DFT results

| Compound | Symmetry | Theory | Length of lattice vector a [angstrom] | Unit-cell parameter b [angstrom] | c [angstrom] | Density ρ [g/cm3] | Average nearest-neighbor distance [angstrom] | Shortest nearest-neighbor distance [angstrom] |
|---|---|---|---|---|---|---|---|---|
| Ta2NbGe4Si2 | C222 | GGA-PBEsol | 4.888 | 8.458 | 6.684 | 9.632 | 2.604 | 2.592 |